gaseous BMe3(PMe3)⁺, doublet, cation of: trimethyl(trimethylphosphine)boron / ωB97X-D3(BJ) / widest C–B–P angle: 114 degrees
polar orthorhombic (Pca2_1) Hf0.5Zr0.5O2, Al on 3.12% of cation sites, Sc on 3.12% of cation sites, compensating O vacancies on 1.56% of O sites, stress-free, one quasi-random Hf15Zr15AlScO63 cell, uniform polarization reversal with oxygen crossing the cation planes, through Pbcm / r2SCAN+rVV10 (remark: not checked against measurements) / polarization reversal barrier: 135.8 meV per formula unit / energy difference between the reversed and initial states at fixed dopant positions: 0.3 meV per formula unit / half of the polarisation reversal 2P_s along the c-axis: 70.6 μC/cm²
β-Si3N4(0001) (NH2: 6.0 nm⁻², NH: 6.0 nm⁻²), band of the N-C stretch of CH3 bonded to N (mixed with the N-C stretch of CH2 bonded to C and N; C-C stretch of CH3 bonded to C; one mode per cell) at the reacting site after the step N-Hf(NH2)(NEtMe)2* + NH3 → N-Hf(NH2)2(NEtMe)* + HNEtMe (earlier: Hf(NEtMe)4 binds at N-H and loses NEtMe as HNEtMe, then NH3 replaces the grafted group's NEtMe with NH2, releasing HNEtMe), 1.5 nm² cell / rev-vdW-DF2 (remark: the product may have lower forms) / bond length averaged over the stretching bonds: 1.457 Å
TaI5* → TaI4* + I* on Ta-precovered, Si-terminated TaSi2(10-12) (17.7 Ta/nm²), 1.53 nm² cell / optB88-vdW//rev-vdW-DF2 (remark: the same calculation in rev-vdW-DF2 missed its lab check on clean surfaces' barriers; the layer has a lower arrangement that the search missed; the surface itself rearranges; only an estimate, as no saddle converged; a reactant or product has no intact minimum) / transition-state energy relative to the gas-phase reactant: -7.83 eV
reaction Ir(EtCp)(chd)* → Ir(EtCp)* + chd* on Ir(111) precovered with 5.6 CO per nm², 1.61 nm² cell, chd: 1,3-cyclohexadiene / RPBE//rev-vdW-DF2 (remark: the barrier may be too high, as the path starts above the reactants' lowest state; any barrier to entering the layer is left out; DFT didn't follow the whole path) / transition-state energy relative to the gas-phase reactant: 2.92 eV
wurtzite GaN [P6_3mc], complex of a gallium vacancy defect and aluminum incorporated on the gallium sublattice, charge -2, C1 symmetry, further mode above the host's phonon bands: the 2nd highest of 4, largest on an N with 3 Ga as neighbours / r2SCAN / wave number within the harmonic approximation: 781 cm⁻¹
alpha-Al2O3, boron incorporated on the oxygen sublattice / DD-RSH-CAM (remark: an unsure finite-size correction; a charge may not be stable; the host's gap may be too wide) / (+5/+4) defect level above the top of the valence band: 3.64 eV / (+5/+4) defect level below the bottom of the conduction band: 6.35 eV
Mo_Mg-doped MgZnO2 (Pmc2_1, 3.12% of Mg sites, 6.6×10^20 cm^-3), ordered alloy, periodic array of neutral dopants, at the undoped r2SCAN lattice, site symmetry 1, no spin-orbit coupling / LAK on r2SCAN geometries (remark: not checked against measurements; another form is close in energy, and other methods may prefer it) / calculated centre of the second-lowest majority-spin Mo d defect level in the gap relative to the valence-band edge: 2.57 eV / calculated bottom of the second-lowest majority-spin Mo d level in the gap (above the valence band edge): 2.53 eV / calculated top of the second-lowest majority-spin Mo d level in the gap (above the valence band edge): 2.57 eV / occupancy of the second-lowest-lying majority-spin Mo d gap state: 100 % / share on Mo of the second-lowest majority-spin Mo d level in the gap: 69 %
surface reaction cyclo[CH(SiI)CHCHCHCH]* -> cyclo[CH(Si)CHCHCHCH]* + I* on mixed Ni–Si-terminated NiSi(010) (cell setting with b < a < c) / rev-vdW-DF2 (remark: not checked against measurements) / reaction energy E_rxn, non-interacting separate adsorbates: -0.10 eV
H:Si(100)-2×1 with both atoms of every dimer singly terminated, reaction Si-H* + SiMe3(NHSiMe3) → Si-NHSiMe3* + SiHMe3 (ligand's swap with surface hydrogen), 1.18 nm² cell / rev-vdW-DF2//r2SCAN+rVV10 (remark: not checked against measurements) / forward barrier from the adsorbed state: 1.83 eV / E_TS relative to the separated reactants: 1.30 eV / E_a,rev (from adsorbed products): 1.79 eV / effective barrier with desorption included (largest climb from any state to a later one along the reaction path): 1.83 eV
the gas-phase abstraction RuCl4 + CH3 → RuCl3 + CH3Cl / PBE0-D3(BJ)//ωB97X-D3(BJ) (remark: the same calculation in ωB97M-V missed its lab check on transition metals' reaction enthalpies; a ground state's spin is unsure) / enthalpy change of the reaction at 298 K: -112.6 kJ mol⁻¹
MgZnO2 (Pmc21) with Nb on 3.12% of the Mg sites (6.6×10²⁰ cm⁻³), ordered alloy, periodic array of neutral dopants, at the undoped r2SCAN lattice, no spin-orbit coupling / r2SCAN (remark: the same calculation in HSE06 missed its lab check) / a-axis optical mass m*_opt (undoped host, rigid bands, same electron concentration): 0.429 m_e / m_opt,b of the pristine host under rigid-band electron doping to the same carrier concentration: 0.448 m_e / m_opt,∥c (undoped host, RBA, matched electron concentration): 0.439 m_e